First-principles data

Within GGA-PBEsol, a (100) thin film of Al2CaSe4 (about 7 Å thick (on the ordered crystal's own axes), with S for the outermost Se) is found to have a mean distance to the nearest neighbour of 2.408 Å, a height between the outermost atoms of 6.099 Å and a distance from a replaced site to the nearest atom of the rest of the film of 2.252 Å.